DFT results

r2SCAN gives Ga(NO2)(NO3)4 [I-4] an ε$_{∞}$ (r2SCAN) of 2.27. r2SCAN gives Y$_{4}$Zr$_{3}$O$_{12}$ [P$\bar{1}$] an ε$_{∞}$ (r2SCAN) of 4.21. r2SCAN gives Tl$_{5}$Ag$_{3}$(P$_{2}$S$_{6}$)$_{2}$ [C2/c] an ε$_{∞}$ (r2SCAN) of 6.52. r2SCAN gives delafossite CuScO$_{2}$ [R$\bar{3}$m] an ε$_{∞}$ (r2SCAN) of 5.50. r2SCAN gives Sc$_{2}$GeTe$_{4}$ [Fd$\bar{3}$m] an ε$_{∞}$ (r2SCAN) of 17.79. r2SCAN predicts that ZnAlAsS [R3m] has an ε$_{∞}$ (r2SCAN) of 6.76. r2SCAN gives Ba$_{3}$AlSb$_{3}$ [Cmce] an ε$_{∞}$ (r2SCAN) of 9.30. r2SCAN gives SrYCuS3 [Pnma] an ε$_{∞}$ (r2SCAN) of 5.95. r2SCAN gives zircon-type HfSiO$_{4}$ an ε$_{∞}$ (r2SCAN) of 3.71. When HfSiO4 (phase not stated) is measured, the electronic permittivity is 3.8. r2SCAN gives Cu$_{3}$VSe$_{4}$ [P$\bar{4}$3m] an ε$_{∞}$ (r2SCAN) of 7.73. r2SCAN gives chalcopyrite ZnSnAs$_{2}$ an ε$_{∞}$ (r2SCAN) of 13.98. In the lab, it shows an electronic permittivity of 13 (in the basal plane). r2SCAN gives Rb$_{2}$KYF$_{6}$ [P2$_{1}$/c] an ε$_{∞}$ (r2SCAN) of 2.00.